Simulation summary

Q: What does TASK give for YFeIn$_5$ (Pmmm)?
A: The mean density of states in a window of roughly ±0.4 eV centred on E$_F$ is 0.327 states/eV per atom and the maximum local spin moment is 2.661 μB.

Task: estimate the HSE06 hybrid DFT result for a Ga$_{\mathrm{Cu}}$ center in Pt$_2$CuAl (P4/mmm) (1 of 8 replaced).
Answer: mean density of states in a window of roughly ±0.4 eV centred on E$_F$ 0.176 states/eV per atom